optB88-vdW predicts that substitutional S on the Se site (SSe) (site 3 of 7) in Nb2W2Se7Te in P1 (substitution level 1/14) has a density of states within about 0.4 eV of the Fermi level of 0.523 states/eV per atom.